First-principles data

At the scalar-relativistic r2SCAN level, the isolated neutral Na–Tc diatomic system (zero of energy at infinitely separated atoms, lowest electronic state obtained) (remark: not checked against measurements) shows an interaction energy at a separation of 0.2 Å of 8865.9 eV, an interaction energy at a separation of 0.25 Å of 5470.7 eV, an interaction energy at a separation of 0.3 Å of 3560.9 eV, an interaction energy at a separation of 0.35 Å of 2440.8 eV, an interaction energy at a separation of 0.4 Å of 1748.1 eV and an interaction energy at a separation of 0.45 Å of 1284.5 eV.
At the scalar-relativistic MP2 level, the isolated neutral Sn–Ir diatomic system (zero of energy at infinitely separated atoms, lowest electronic state obtained) (remark: not checked against measurements; lacks spin-orbit coupling, which matters here) shows an interaction energy at a separation of 1.8 Å of 4.285 eV, an interaction energy at a separation of 2 Å of -1.461 eV and an interaction energy at a separation of 2.2 Å of -3.577 eV.
At the scalar-relativistic LDA level, an isolated pair of neutral Ne and Nb atoms (lowest electronic state found, relative to the separate atoms) (remark: not checked against measurements) shows an interaction energy at a separation of 1.8 Å of 1.502 eV, an interaction energy at a separation of 2 Å of 0.398 eV, an interaction energy at a separation of 2.2 Å of 0.050 eV, an interaction energy at a separation of 2.4 Å of -0.037 eV and an interaction energy at a separation of 2.6 Å of -0.050 eV.
According to scalar-relativistic Hartree-Fock, the isolated neutral C–Tc diatomic system (zero of energy at infinitely separated atoms, lowest electronic state obtained) (remark: not checked against measurements) has an interaction energy at a separation of 0.45 Å of 734.5 eV, an interaction energy at a separation of 0.5 Å of 545.0 eV, an interaction energy at a separation of 0.6 Å of 313.1 eV, an interaction energy at a separation of 0.7 Å of 181.8 eV, an interaction energy at a separation of 0.8 Å of 104.7 eV and an interaction energy at a separation of 0.9 Å of 58.99 eV.
At the scalar-relativistic CCSD(T) level, the isolated neutral H–Ar diatomic system (zero of energy at infinitely separated atoms, lowest electronic state obtained) (remark: not checked against measurements) shows an interaction energy at a separation of 2 Å of 0.406 eV, an interaction energy at a separation of 2.2 Å of 0.219 eV, an interaction energy at a separation of 2.4 Å of 0.112 eV and an interaction energy at a separation of 2.6 Å of 0.053 eV.
At the scalar-relativistic PBE0 level, the isolated neutral Sr–Pt diatomic system (zero of energy at infinitely separated atoms, lowest electronic state obtained) (remark: not checked against measurements; lacks spin-orbit coupling, which matters here) shows an interaction energy at a separation of 1.8 Å of 2.059 eV, an interaction energy at a separation of 2 Å of -1.713 eV and an interaction energy at a separation of 2.2 Å of -3.099 eV.
At the scalar-relativistic LDA level, an isolated pair of neutral Mg and Hg atoms (lowest electronic state found, relative to the separate atoms) (remark: not checked against measurements) shows an interaction energy at a separation of 0.6 Å of 795.1 eV, an interaction energy at a separation of 0.7 Å of 472.2 eV, an interaction energy at a separation of 0.8 Å of 295.0 eV, an interaction energy at a separation of 0.9 Å of 189.9 eV, an interaction energy at a separation of 1 Å of 123.0 eV and an interaction energy at a separation of 1.1 Å of 80.06 eV.
According to scalar-relativistic LDA, the isolated neutral Cl–Ti diatomic system (zero of energy at infinitely separated atoms, lowest electronic state obtained) (remark: not checked against measurements) has an interaction energy at a separation of 1.1 Å of 45.39 eV, an interaction energy at a separation of 1.2 Å of 28.84 eV, an interaction energy at a separation of 1.3 Å of 17.11 eV, an interaction energy at a separation of 1.4 Å of 9.170 eV, an interaction energy at a separation of 1.5 Å of 3.760 eV and an interaction energy at a separation of 1.6 Å of 0.122 eV.
At the scalar-relativistic LDA level, an isolated pair of neutral As and Ba atoms (lowest electronic state found, relative to the separate atoms) (remark: not checked against measurements) shows an interaction energy at a separation of 1.3 Å of 65.81 eV, an interaction energy at a separation of 1.4 Å of 44.00 eV, an interaction energy at a separation of 1.5 Å of 29.03 eV, an interaction energy at a separation of 1.6 Å of 18.82 eV, an interaction energy at a separation of 1.8 Å of 7.133 eV and an interaction energy at a separation of 2 Å of 1.451 eV.
According to scalar-relativistic MP2, the isolated neutral Ge–Pt diatomic system (zero of energy at infinitely separated atoms, lowest electronic state obtained) (remark: not checked against measurements; lacks spin-orbit coupling, which matters here) has an interaction energy at a separation of 1 Å of 195.4 eV, an interaction energy at a separation of 1.1 Å of 121.2 eV, an interaction energy at a separation of 1.2 Å of 73.57 eV, an interaction energy at a separation of 1.3 Å of 43.41 eV, an interaction energy at a separation of 1.4 Å of 24.37 eV and an interaction energy at a separation of 1.5 Å of 12.30 eV.
At the scalar-relativistic Hartree-Fock level, the isolated neutral N–Xe diatomic system (zero of energy at infinitely separated atoms, lowest electronic state obtained) (remark: not checked against measurements) shows an interaction energy at a separation of 0.2 Å of 7036.5 eV, an interaction energy at a separation of 0.25 Å of 4349.8 eV, an interaction energy at a separation of 0.3 Å of 2871.5 eV, an interaction energy at a separation of 0.35 Å of 2006.7 eV, an interaction energy at a separation of 0.4 Å of 1455.5 eV and an interaction energy at a separation of 0.45 Å of 1072.7 eV.
At the scalar-relativistic LDA level, the isolated neutral B–Zn diatomic system (zero of energy at infinitely separated atoms, lowest electronic state obtained) (remark: not checked against measurements) shows an interaction energy at a separation of 0.8 Å of 60.49 eV, an interaction energy at a separation of 0.9 Å of 37.93 eV, an interaction energy at a separation of 1 Å of 24.33 eV, an interaction energy at a separation of 1.1 Å of 15.61 eV, an interaction energy at a separation of 1.2 Å of 9.825 eV and an interaction energy at a separation of 1.3 Å of 5.975 eV.